Calculations on the (101̄0) surface plane of AgYSi (P6̄2m) (top layer a half-occupied layer of AgYSi, then Ag) with DFT (r2SCAN) yield a tensile surface stress averaged over directions of 0.3 N/m. With DFT (r2SCAN), we obtain for the (101) surface plane of RhPtCa₂O₆ (C2/m) (top layer 2 O, then O) a tensile surface stress averaged over directions of 1.2 N/m. Calculations on the (10-10) surface of YRhSn (P-62m) (ending in half a plane of YRhSn over Sn) with DFT (r2SCAN) yield a tensile surface stress averaged over directions of 1.0 N/m. Calculations on the (001) surface plane of ThSiSe (I4/mmm) (top layer Se, then Th) with DFT (r2SCAN) yield a tensile surface stress averaged over directions of 2.3 N/m. With DFT (r2SCAN), we obtain for the (103) surface plane of Sc₃SiS₂ (Immm) (top layer Sc₃SiS₂, then Sc₃SiS₂) a tensile surface stress averaged over directions of 1.6 N/m. Calculations on the (0001) surface plane of GaInZn₄O₇ (P6₃/mmc) (top layer a half-occupied layer of GaO, then O) with DFT (r2SCAN) yield a tensile surface stress averaged over directions of 3.3 N/m. Calculations on the (101) surface plane of ScGeSe (P4/nmm) (top layer Se, then Ge) with DFT (r2SCAN) yield a tensile surface stress averaged over directions of -0.6 N/m. Calculations on the (103) surface of ErPt2Si2 (I4/mmm) (ending in Pt over Si) with DFT (r2SCAN) yield a tensile surface stress averaged over directions of 1.6 N/m.